{"formula": "cubic Nb₃Te", "sg": "Pm3̄n, no. 223", "case": "I dopant on a Te site (ITe), 1/8 substitution", "xc": "TM", "remark": "doubtful: it includes the strain energy of another functional's geometry", "substitution energy [eV]": 2.01}
{"formula": "orthorhombic FeMoTi", "sg": "Imma, no. 74", "xc": "PBEsol", "volume [Å³ per atom]": 14.1}
{"formula": "WMo7", "sg": "P4/mmm", "case": "neutral W vacancy, 32-atom cell, W-rich", "xc": "mBEEF", "remark": "doubtful: it includes the strain energy of another functional's geometry", "defect formation energy [eV]": 3.30}
{"formula": "orthorhombic SnGaPtBaGe", "sg": "Aem2, no. 39", "xc": "TM", "density of states within about 0.4 eV of the Fermi level [states/eV per atom]": 0.364}
{"formula": "orthorhombic Co₂IrW", "sg": "Cmcm, no. 63", "xc": "MACE-MPA-0 (machine-learned potential)", "remark": "without LO-TO splitting", "top optical phonon [cm⁻¹]": 257}
{"formula": "MgPt3O6", "sg": "Cmmm", "case": "Be substituting for Mg, 1 in 4", "xc": "RS-DDH", "calculated widest gap near the Fermi level [eV]": 1.011, "calculated gap between filled and empty levels [eV]": 1.011}
{"formula": "FeRhSe2", "sg": "P-4m2", "xc": "r²SCAN+D3(BJ)", "elastic constant C33 [GPa]": 39.92, "elastic constant C44 [GPa]": 13.36, "Poisson's ratio (Hill average)": 0.251}
{"formula": "triclinic Al₂Ga₄Ag₆Se₉S₃", "sg": "P1, no. 1", "xc": "r²SCAN", "volume [Å³ per atom]": 23.8}
{"formula": "B2 CoSi", "case": "Re dopant on a Co site (ReCo), 1/16 substitution", "xc": "r²SCAN+rVV10", "substitution energy [eV]": 0.61}
{"formula": "tetragonal NbYSi", "sg": "P4/nmm, no. 129", "xc": "r²SCAN+D3(BJ)", "volume [Å³ per atom]": 20.5}
{"formula": "orthorhombic InRh₄Ca₂Sb₃", "sg": "C222, no. 21", "case": "Ge dopant on a Sb site (GeSb) (5-fold site), 1/9 substitution", "xc": "optB88-vdW", "density of states within about 0.4 eV of the Fermi level [states/eV per atom]": 0.588}
{"formula": "monoclinic In₃AgAu₆", "sg": "P2₁/m, no. 11", "case": "(100) surface, slab thickness = 8.2 Å", "xc": "MS0", "calculated band gap [eV]": 0.00}
{"formula": "monoclinic GeSi₃C₃Sn", "sg": "C2, no. 5", "case": "neutral antisite Sn on the Si sublattice (SnSi) (next to 2 C), 32-atom supercell, elemental reference states", "xc": "PBEsol", "defect formation energy [eV]": 2.10}
{"formula": "monoclinic RhZrSc₄", "sg": "C2/m, no. 12", "xc": "r²SCAN", "volume [Å³ per atom]": 21.7}
{"formula": "Ba3Mg3In2Ga", "sg": "P-62m", "xc": "mBEEF", "volume [Å³ per atom]": 32.8}
{"formula": "tetragonal InY₅Se₄", "sg": "I4/m, no. 87", "case": "(100) surface, slab thickness = 9.2 Å", "xc": "r²SCAN+D3(BJ)-ATM", "work function [eV]": 2.98}
{"formula": "trigonal Zn₅HgS₃Te₃", "sg": "P3m1, no. 156", "case": "In dopant on a Zn site (InZn) (site 1 of 5), 1/15 substitution", "xc": "r²SCAN", "net spin moment of the cell [μB]": 0.984, "largest spin moment on one atom [μB]": 0.244}
{"formula": "monoclinic Ga₂CdGeO₆", "sg": "C2/c, no. 15", "case": "(001) surface, slab thickness = 7.9 Å", "xc": "r²SCAN", "electron affinity [eV]": 5.32}
{"formula": "monoclinic Al₂In₄NP₅", "sg": "Pm, no. 6", "case": "Ge dopant on a P site (GeP) (site 4 of 5), 1/10 substitution", "xc": "HSE06", "remark": "doubtful: it includes the strain energy of another functional's geometry", "substitution energy [eV]": 2.00}
{"formula": "rhombohedral Sn₄Cu₂Ni", "sg": "R3̄m, no. 166", "case": "Fe dopant on a Cu site (FeCu), 1/8 substitution", "xc": "r²SCAN", "substitution energy [eV]": 0.30}
{"formula": "monoclinic HfSc₂SiO₇", "sg": "Cm, no. 8", "xc": "PBEsol", "mean electronic relative permittivity": 3.844, "long-wavelength refractive index (mean over directions)": 1.961}
{"formula": "tetragonal Ga₄PdSc₅", "sg": "P4/mmm, no. 123", "case": "neutral antisite Sc on the Pd sublattice (ScPd), 40-atom supercell, elemental reference states", "xc": "PBEsol", "defect formation energy [eV]": 2.53}
{"formula": "monoclinic KGeF₂Cl", "sg": "P2₁/m, no. 11", "xc": "PBEsol", "energy of formation [eV per atom]": -2.09}
{"formula": "rhombohedral NaK₂SbCl₆", "sg": "R3, no. 146", "xc": "r²SCAN0", "calculated widest gap near the Fermi level [eV]": 5.104, "calculated gap between filled and empty levels [eV]": 5.104}